[CCSD(T)//ωB97X-D3(BJ)] electron-attachment-induced fragmentation of vapor-phase AlHI2 into AlI2⁻ and neutral H (remark: not checked against measurements): 0 K thermochemical threshold energy = 0.76 eV
[ωB97M-V//ωB97X-D3(BJ)] gas-phase dissociative electron attachment e⁻ + GaCl(NEtMe) → GaCl⁻ + NEtMe (remark: not checked against measurements): 0 K thermochemical threshold energy = 0.57 eV
[r²SCAN-D4//ωB97X-D3(BJ)] gas-phase dissociative ionization e⁻ + BH2(tBu) → BH(tBu) + H⁺ + 2 e⁻ (remark: not checked against measurements): 0 K thermochemical threshold energy = 17.85 eV
[ωB97M-V//ωB97X-D3(BJ)] gas-phase dissociative ionization e⁻ + SnMe3(acac) → SnMe3⁺ + acac + 2 e⁻, acac: acetylacetonato (remark: not checked against measurements): 0 K thermochemical threshold energy = 9.58 eV
[CCSD(T)//ωB97X-D3(BJ)] gas-phase dissociative electron attachment e⁻ + BH2(OMe) → BH(OMe)⁻ + H (remark: not checked against measurements): 0 K thermochemical threshold energy = 4.28 eV
[ωB97M-V//ωB97X-D3(BJ)] dipolar dissociation (DD) channel e⁻ + SnF3 → F⁻ + [SnF2]⁺ + e⁻ (gas phase) (remark: not checked against measurements): 0 K thermochemical threshold energy = 10.29 eV
[B2GP-PLYP-D3(BJ)//ωB97X-D3(BJ)] the gas-phase dissociative ionization e⁻ + AlMe(OH2) → AlMe⁺ + H2O + 2 e⁻ (remark: not checked against measurements): 0 K thermochemical threshold energy = 7.94 eV
[ωB97M-V//ωB97X-D3(BJ)] the gas-phase ion-pair formation e⁻ + 1,4-C6H4(NH2)2 → C6H6N⁺ (SMILES Nc1cc[c]cc1) + NH2⁻ + e⁻, parent molecule: 1,4-diaminobenzene (remark: not checked against measurements): 0 K thermochemical threshold energy = 11.33 eV
[B2GP-PLYP-D3(BJ)//ωB97X-D3(BJ)] dipolar dissociation (DD) channel e⁻ + SnH2(C2H4) → H⁻ + [SnH(C2H4)]⁺ + e⁻ (gas phase) (remark: not checked against measurements): 0 K thermochemical threshold energy = 8.54 eV
[PBE0-D3(BJ)//ωB97X-D3(BJ)] gas-phase ion-pair formation e⁻ + ZrCl(OMe)3 → Zr(OMe)3⁺ + Cl⁻ + e⁻ (remark: not checked against measurements): 0 K thermochemical threshold energy = 7.48 eV
[r²SCAN-D4//ωB97X-D3(BJ)] the gas-phase dissociative ionization e⁻ + ReCl → Re + Cl⁺ + 2 e⁻ (remark: not checked against measurements; includes a large, rough spin-orbit shift; a ground state's spin is unsure): 0 K thermochemical threshold energy = 16.67 eV
[ωB97M-V//ωB97X-D3(BJ)] dissociative ionization of gaseous ZrO(OH)2 into Zr(OH)2 + O⁺ + 2 e⁻ by electron impact (remark: not checked against measurements; a ground state's spin is unsure): 0 K thermochemical threshold energy = 21.30 eV